First-principles data

When a (010) slab of Co2P2O7 [P21/c] (4.8 Å thick film) is calculated with r2SCAN+rVV10 (remark: not the ground state), the conduction band minimum below the vacuum level is 4.9 eV.

We ran HSEsol on a sheet of AcFBrI [R3m] (3 layers thick) (remark: doubtful) and found that its conduction band minimum below the vacuum level is 2.8 eV.

When a (11-20) slab of InAl3P2Sb2 [R3m] (10.5 Å thick film) is calculated with vdW-DF2, the conduction band minimum below the vacuum level is 4.4 eV.

We ran LDA on the (010) surface of Sr2CaP4 [Fdd2] (12.8 Å film) and found that its conduction band minimum below the vacuum level is 2.6 eV.

We ran HSE on a (11-20) slab of In3Ga2PSb4 [R3m] (8.8 Å thick film) and found that its conduction band minimum below the vacuum level is 3.7 eV.

When the (010) surface of LiCaGaN2 [P21/c] (13.8 Å film) is calculated with PBEsol+D3(BJ), the conduction band minimum below the vacuum level is 2.1 eV.

When the (001) surface of NaH [Fm-3m] (7.2 Å film) is calculated with r2SCAN+D3(BJ), the conduction band minimum below the vacuum level is 0.6 eV.

When a (100) slab of InTaO4 [Cmmm] (16.9 Å thick film) is calculated with GGA-PBEsol, the conduction band minimum below the vacuum level is 6.2 eV.

When a (11-20) film of MgCu2Se2 (thickness: approx. 8 Å, indexing: ordered cell, substitution: Te for outermost Se) is calculated with GGA-PBEsol, the conduction band minimum below the vacuum level is 3.8 eV.

When a (001) slab of BaCrO4 [Cmcm] (11.9 Å thick film) is calculated with LDA+U, the conduction band minimum below the vacuum level is 4.2 eV.

We ran vdW-DF3-opt1 on a (100) slab of Cd2HgS2Te [I-4m2] (4.3 Å thick film) and found that its conduction band minimum below the vacuum level is 4.3 eV.

We ran HSE on a (11-20) slab of LaPtBi [P63mc] (4.7 Å thick film) and found that its conduction band minimum below the vacuum level is 3.5 eV.

When a (100) slab of Sn4GeTe5 [I4] (9.8 Å thick film) is calculated with GGA-PBEsol, the conduction band minimum below the vacuum level is 3.8 eV.

We ran r2SCAN+D3(BJ)-ATM on the (010) surface of YAlN2 [Pna21] (10.5 Å film) and found that its conduction band minimum below the vacuum level is 1.5 eV.

We ran HSE on Tl substituting for Sn in a sheet of SnPS3 (25% Tl) (remark: doubtful) and found that its conduction band minimum below the vacuum level is 5.3 eV.

When Hg_Cd in a sheet of CdI2 (1 out of 12) is calculated with rev-vdW-DF2, the conduction band minimum below the vacuum level is 4.6 eV.